1. RuFeIrSi (F$\bar{4}$3m), Au$_\text{Ru}$, 25% Au doping: HSE06 density of electronic states g(E) within roughly 0.4 eV on either side of the Fermi level 0.372 states/eV per atom, electron spin polarization in an energy window around E$_{F}$ -4.17 %, total spin moment per cell 18.92 μB, highest spin magnetic moment among all atomic sites 3.569 μB
2. Sc$_{3}$SeTe$_{2}$ (C2/m): PET-OMAD-S (machine-learned potential) volume 22.8 A^3/atom
3. MgYPd (Pnma), (001) surface, 4.3 Å thick film: HSE06 (remark: doubtful) density of electronic states g(E) within roughly 0.2 eV on either side of the Fermi level 0.395 states/eV per atom
4. B$_{3}$P$_{2}$As (P3m1): HSE06 (remark: doubtful: it includes the strain energy of another functional's geometry) formation energy -0.35 eV/atom